At the r2SCAN+D4 level, a neutral In vacancy (site 1 of 7) in In<sub>7</sub>N<sub>6</sub>As in P1 (28-atom simulation cell) shows a density of states within about 0.4 eV of the Fermi level of 0.095 states/eV per atom.
At the MACE-MPA-0 (machine-learned potential) level, Zr6Mn7 in R-3m shows a volume of 16.4 Å³ per atom.
According to MACE-MPA-0 (machine-learned potential), Cd<sub>12</sub>Gd<sub>3</sub>La in P-6m2 has a volume of 25.2 Å³ per atom.
At the PBEsol+DMFT level, Ti substituting for Ag in chalcopyrite AgInS2 in I-42d (1 in 8) shows a largest lasting moment of a d shell in the paramagnet of 1.858 μB and a largest instantaneous moment of a d shell of 2.085 μB.
According to HSE06, Zr-site Hf in NiIr<sub>2</sub>Zr in P4/mmm (x_Hf = 12.5%) has a density of states within about 0.4 eV of the Fermi level of 0.564 states/eV per atom.
According to r2SCAN-L, Cr<sub>4</sub>Nb<sub>5</sub>Ta<sub>7</sub> in P-43m (remark: doubtful: it includes the strain energy of another functional's geometry) has an energy of formation of 0.10 eV per atom.
At the HSE06 level, MoZr<sub>2</sub>Ge<sub>2</sub> in P4/mbm (remark: doubtful: it includes the strain energy of another functional's geometry) shows an energy of formation of -0.78 eV per atom.
At the PBEsol level, Ta-site Mo in Nb<sub>2</sub>Ta<sub>2</sub>SrO<sub>6</sub> in P4/mmm (1-in-6 replacement) (remark: doubtful: it relaxed to a cell whose proportions differ from the given one's by over 8%) shows a density of states within about 0.4 eV of the Fermi level of 0.261 states/eV per atom, a spin polarisation near the Fermi level of -0.88 %, a net spin moment of the cell of 0.603 μB and a largest spin moment on one atom of 0.331 μB.